CuHg2GaS4 in I-4; DFT-PBEsol; computed highest occupied to lowest unoccupied eigenvalue gap 0.000 eV
CdZnSSe in Pm, neutral Znᵢ, supercell size: 32 atoms; DD-RSH-CAM; computed highest occupied to lowest unoccupied eigenvalue gap 0.883 eV
Ca₂AlGeP in P-1, Si_{Al}, substitution level 1/6; DFT-PBEsol; computed highest occupied to lowest unoccupied eigenvalue gap 0.000 eV
ZrSn₃SSe₇ in P1, Cl_{Se} (site 1 of 7), substitution level 1/14; HSE06+D3(BJ); computed highest occupied to lowest unoccupied eigenvalue gap 0.000 eV